Calculated properties

PBEsol ΔSCF on r²SCAN+rVV10 geometries gives a surface Ga atom (bonded to H and 3 O; 1.9 Å below the adsorbate-free surface's top heavy atom) beside reacted SiH(NMe2)3 (split into C6H18N3Si (on O and Zn) and H (on Ga)) on bare amorphous InGaZnO4 (coverage 0.86 per nm²) (remark: its lab check passed, but had no case like this; one small patch, and a learned potential made the glass; other products may be lower) a binding energy offset of the gallium 2p3/2 photoemission peak from the substrate's own peak of -0.12 eV. r²SCAN ΔSCF on r²SCAN+rVV10 geometries gives a Ga atom (bonded to 3 C) of intact adsorbed GaMe3 on adsorbate-free Ir(111) (at a coverage of 0.98/nm²) (remark: not checked against measurements; at best metastable, as a reacted form is lower; a charge-transfer final state, so the main line may lie higher) a core-level Ga 2p3/2 binding-energy shift (relative to Ga bonded to 3 C in gaseous GaMe3, after adding the adsorbate-free surface's work function) of -0.47 eV and a final-state (screening) part of the Ga 2p3/2 shift (relative to Ga bonded to 3 C in gaseous GaMe3, after adding the adsorbate-free surface's work function) of -2.02 eV. r²SCAN ΔSCF on r²SCAN+rVV10 geometries gives a Ga atom (bonded to 3 C, and to 3 Ru of the surface) of intact adsorbed GaMe3 on bare Ru(0001) (coverage 0.99 per nm²) (remark: not checked against measurements; at best metastable, as a reacted form is lower) a core-level Ga 2p3/2 binding-energy shift (relative to Ga bonded to 3 C in gaseous GaMe3, after adding the adsorbate-free surface's work function) of -1.91 eV, an initial-state part of the Ga 2p3/2 shift (relative to Ga bonded to 3 C in gaseous GaMe3, after adding the adsorbate-free surface's work function) of 1.13 eV and a final-state (screening) part of the Ga 2p3/2 shift (relative to Ga bonded to 3 C in gaseous GaMe3, after adding the adsorbate-free surface's work function) of -3.04 eV. RPBE ΔSCF on r²SCAN+rVV10 geometries predicts that a Ga atom (in C4H10Ga; bonded to 2 C, and to 2 Si and 2 Ti of the surface) of reacted GaEt3 (split into C4H10Ga (on Si and Ti) and C2H5 (on Si and Ti)) on TiSi2(001) (Strukturbericht C54, clean surface) (at a coverage of 0.64/nm²) (remark: not checked against measurements; the thin slab distorts; the surface is metastable, as it has a lower form; other products may be lower) has a core-level Ga 2p3/2 binding-energy shift (relative to Ga bonded to 3 C in gaseous GaEt3, after adding the adsorbate-free surface's work function) of -2.41 eV. HSE06 ΔSCF on r²SCAN+rVV10 geometries predicts that a Ga atom (in C2H6Ga; bonded to 2 C, and to Cl of the surface) of reacted GaMe3 (split into C2H6ClGa (with Cl from the slab, with no bond to the surface) and CH3 (on Si)) on Cl–Si(100)(2×1) with one Si–Cl bond per dimer atom (at a coverage of 0.85/nm²) (remark: not checked against measurements; other products may be lower) has a ΔBE(Ga 2p3/2) relative to Ga bonded to 3 C in GaMe3(g) of 0.09 eV. r²SCAN ΔSCF on r²SCAN+rVV10 geometries gives a Ga atom (in C2H6Ga; bonded to 2 C, and to N of the surface) of the adsorbed product of the step N-H* + GaMe3 → N-GaMe2* + CH4 on β-Si3N4(0001) with 6.0 NH2 and 6.0 NH per nm² (coverage 0.67 per nm²) (remark: not checked against measurements; the product may have lower forms) a ΔBE(Ga 2p3/2) relative to Ga bonded to 3 C in GaMe3(g) of -1.54 eV, an initial-state part of the Ga 2p3/2 shift (relative to Ga bonded to 3 C in gaseous GaMe3) of -0.38 eV and a final-state (screening) part of the Ga 2p3/2 shift (relative to Ga bonded to 3 C in gaseous GaMe3) of -1.16 eV. r²SCAN ΔSCF on r²SCAN+rVV10 geometries gives a surface Ga atom (bonded to 3 N, and to O of the adsorbate; 0.1 Å above the adsorbate-free surface's top heavy atom) beside reacted MeOH (split into CH3O (on Ga) and H (on N)) on GaN(10-10) (clean surface) (at a coverage of 1.01/nm²) (remark: its lab check passed, but had no case like this; other products may be lower) a binding energy offset of the gallium 2p3/2 photoemission peak from the substrate's own peak of 0.13 eV, an initial-state component of the Ga 2p3/2 binding energy shift with respect to the substrate line of -0.27 eV and a final-state contribution to the Ga 2p3/2 core-level shift relative to the substrate peak of 0.40 eV. r²SCAN ΔSCF on r²SCAN+rVV10 geometries predicts that a surface Ga atom (bonded to 3 As, and to Cl of the adsorbate; 0.2 Å below the adsorbate-free surface's top heavy atom) beside reacted SiH2Cl2 (split into ClH2Si (on As) and Cl (on Ga)) on GaAs(110) (clean surface) (at a coverage of 0.74/nm²) (remark: its lab check passed, but had no case like this; other products may be lower) has a binding energy offset of the gallium 2p3/2 photoemission peak from the substrate's own peak of 0.17 eV, an initial-state component of the Ga 2p3/2 binding energy shift with respect to the substrate line of -0.21 eV and a final-state contribution to the Ga 2p3/2 core-level shift relative to the substrate peak of 0.38 eV. r²SCAN ΔSCF on r²SCAN+rVV10 geometries predicts that a Ga atom (in C2H6Ga; bonded to 2 C, and to P of the surface) of reacted GaMe3 (split into C2H6Ga (on P) and CH3 (on In)) on InP(110) (clean surface) (at a coverage of 0.68/nm²) (remark: not checked against measurements; other products may be lower) has a ΔBE(Ga 2p3/2) relative to Ga bonded to 3 C in GaMe3(g) of -0.73 eV, an initial-state part of the Ga 2p3/2 shift (relative to Ga bonded to 3 C in gaseous GaMe3) of 1.44 eV and a final-state (screening) part of the Ga 2p3/2 shift (relative to Ga bonded to 3 C in gaseous GaMe3) of -2.17 eV. HSE06 ΔSCF on r²SCAN+rVV10 geometries gives a Ga atom (bonded to 3 C, and to O of the surface) of intact adsorbed GaMe3 on α-cristobalite SiO2(101) with 4.9 single silanols per nm² (coverage 0.61 per nm²) (remark: not checked against measurements) a ΔBE(Ga 2p3/2) relative to Ga bonded to 3 C in GaMe3(g) of -1.21 eV. HSE06 ΔSCF on r²SCAN+rVV10 geometries predicts that a surface Ga atom (bonded to 5 O, and to N of the adsorbate; 1.7 Å below the adsorbate-free surface's top heavy atom) beside the adsorbed product of the step O-H* + Hf(NMe2)4 → O-Hf(NMe2)3* + HNMe2 on hydroxyl-terminated beta-Ga2O3 (010) surface carrying 5.8 OH/nm² at terminal sites and 5.8 OH/nm² at bridging sites (at a coverage of 0.73/nm²) (remark: its lab check passed, but had no case like this; the product may have lower forms) has a binding energy offset of the gallium 2p3/2 photoemission peak from the substrate's own peak of -0.41 eV. HSE06 ΔSCF on r²SCAN+rVV10 geometries predicts that a Ga atom (bonded to C, and to O of the surface) of intact adsorbed GaMe on hydroxylated α-Al2O3(0001), with 15.3 bridging OH per nm² (coverage 0.73 per nm²) (remark: not checked against measurements) has a core-level Ga 2p3/2 binding-energy shift (relative to Ga bonded to C in gaseous GaMe) of -2.74 eV. PBEsol ΔSCF on r²SCAN+rVV10 geometries gives a Ga atom (bonded to 3 C, and to O of the surface) of intact adsorbed GaMe3 on bare MgO(100) (coverage 0.71 per nm²) (remark: not checked against measurements) a ΔBE(Ga 2p3/2) relative to Ga bonded to 3 C in GaMe3(g) of -2.23 eV. r²SCAN ΔSCF on r²SCAN+rVV10 geometries predicts that a Ga atom (bonded to 3 C, and to O of the surface) of intact adsorbed GaEt3 on bare monoclinic-phase HfO2 (-111) substrate (at a coverage of 0.76/nm²) (remark: not checked against measurements) has a core-level Ga 2p3/2 binding-energy shift (relative to Ga bonded to 3 C in gaseous GaEt3) of -1.68 eV, an initial-state part of the Ga 2p3/2 shift (relative to Ga bonded to 3 C in gaseous GaEt3) of -0.52 eV and a final-state (screening) part of the Ga 2p3/2 shift (relative to Ga bonded to 3 C in gaseous GaEt3) of -1.16 eV. RPBE ΔSCF on r²SCAN+rVV10 geometries gives a Ga atom (in C2H6Ga; bonded to 2 C, and to 2 Ni of the surface) of reacted GaMe3 (split into C2H6Ga (on Ni) and CH3 (on Al and Ni)) on NiAl(110) (clean surface) (at a coverage of 1.08/nm²) (remark: not checked against measurements; other products may be lower) a core-level Ga 2p3/2 binding-energy shift (relative to Ga bonded to 3 C in gaseous GaMe3, after adding the adsorbate-free surface's work function) of -2.24 eV.